Calculated properties

Zr3Pt3AlGa2 (Amm2) | PET-OMAD-S (machine-learned potential) | θD from elastic constants 295.0 K
IrCu (Fddd) | DFT-PBEsol | θD from elastic constants 341.4 K
Ti5VSn2O2 (Amm2) | PET-OMat-S (machine-learned potential) (remark: doubtful: it relaxed to a cell whose proportions differ from the given one's by over 8%) | θD from elastic constants 396.8 K
InGa2AlP2As2 (Fmm2) | GFN1-xTB (tight binding) | θD from elastic constants 306.9 K
CsKPdH6 (F-43m) | DFT-r2SCAN | θD from elastic constants 172.6 K
Cu4CoSn2S7 (C2) | PET-OMat-S+D3(BJ) (machine-learned potential) (remark: not the ground state) | θD from elastic constants 289.3 K
Rb2SSe2 (Cmc2_1) | PET-OMat-S (machine-learned potential) | θD from elastic constants 133.3 K
MnGa2O4 (C2/m) | DFT-PBEsol (remark: not the ground state) | θD from elastic constants 442.5 K